DFT results

[MACE-MPA-0 (machine-learned potential)] As2CsMg4P (P4/mmm): lowest zone-center optical phonon frequency (negative if imaginary) = 29.15 cm⁻¹
[SevenNet-0 (machine-learned potential)] AgNiSc2 (P4/mmm): lowest zone-center optical phonon frequency (negative if imaginary) = 85.09 cm⁻¹
[SevenNet-0 (machine-learned potential)] MnInAsSe (R3m) (remark: not the ground state): lowest zone-center optical phonon frequency (negative if imaginary) = 47.66 cm⁻¹
[PET-OMat-S (machine-learned potential)] inverse perovskite InLa3N: lowest zone-center optical phonon frequency (negative if imaginary) = 78.84 cm⁻¹
[PET-OMat-S (machine-learned potential)] AgLiSc2 (Cmcm): lowest zone-center optical phonon frequency (negative if imaginary) = 53.20 cm⁻¹
[PET-MAD-S 1.6 (machine-learned potential)] AsF5Fr2O (I4mm): lowest zone-center optical phonon frequency (negative if imaginary) = 39.63 cm⁻¹
[MACE-MPA-0 (machine-learned potential)] HfVCo2B6 (C2/m): lowest zone-center optical phonon frequency (negative if imaginary) = 118.0 cm⁻¹
[GFN1-xTB (tight binding)] Co3Si5W (I-4m2): lowest zone-center optical phonon frequency (negative if imaginary) = 82.45 cm⁻¹
[rev-vdW-DF2] Pb2Se6Te (P-31m): lowest zone-center optical phonon frequency (negative if imaginary) = -63.21 cm⁻¹
[HSEsol] C2InSnTi4 (P-6m2): lowest zone-center optical phonon frequency (negative if imaginary) = 72.77 cm⁻¹
[PET-OMat-S (machine-learned potential)] Cu2GeHgS2Te2 (C2): lowest zone-center optical phonon frequency (negative if imaginary) = 37.55 cm⁻¹
[PET-OMat-S (machine-learned potential)] In2Ir2MnPdTi2 (P-4m2): lowest zone-center optical phonon frequency (negative if imaginary) = 80.10 cm⁻¹
[PET-OMat-S (machine-learned potential)] Ru3Te2 (R32): lowest zone-center optical phonon frequency (negative if imaginary) = 18.34 cm⁻¹
[SevenNet-l3i5 (machine-learned potential)] F2Ge2O (P4_2/nmc) (remark: doubtful: it relaxed to a cell whose proportions differ from the given one's by over 8%): lowest zone-center optical phonon frequency (negative if imaginary) = 30.62 cm⁻¹
[EAM (force field)] Co5Ni2Pt (I4/mmm): lowest zone-center optical phonon frequency (negative if imaginary) = 112.1 cm⁻¹
[PBEsol] cubic double perovskite Ba2NbO6Y, +1% uniaxial deformation along [111]: lowest zone-center optical phonon frequency (negative if imaginary) = -101.8 cm⁻¹, direction-averaged optical dielectric constant = 4.877, directionally averaged long-wavelength refractive index = 2.208, birefringence (ne − no) = 0.002